DFT results

Formula & Space group & Functional & Net magnetic moment [μB/atom] \\
\hline
orthorhombic Ba$_4$MnTaO$_8$ & Cmmm & r2SCAN+U & 0.0 \\